Crystal  Symmetry  Case  Theory  Result
IrLaBa3O6 (11-20) surface  R-3c  outermost layer 2 Ba, subsurface 2 O, from the bulk band edges  HSE06  conduction band minimum below the vacuum level -0.1 eV
AlLa3O6  Cmc2_1  -  r2SCAN  mean atomic volume 16 Å^3/atom